Calculated properties

Formula, Space group, Functional, Remark, Excess enthalpy over a mechanical mixture of C2 YScF₆ and C2 YInF₆ [meV/atom]
yttrium scandium indium fluoride (Y₂ScInF₁₂), I4̄2m, DFT (PBEsol), doubtful: the cell and its end members may not have kept one structure, -2.793